Calculated properties

## WN2 (tungsten nitride) in P-6m2, No. 187, [1-100] axis strained uniaxially by +1%
SevenNet-0 (machine-learned potential) results
energy relative to the unstrained cell: 0.589 meV/atom
uniaxial stress, positive in tension: 1.960 GPa

## ordered W0.25Mo0.75Se0.75S0.75Te0.5 in Pm, No. 6, biaxially strained by +4.5% in the (001) plane
PBE+D3(BJ) results
energy relative to the unstrained cell: 50.27 meV/atom
mean in-plane stress, positive in tension: 8.451 GPa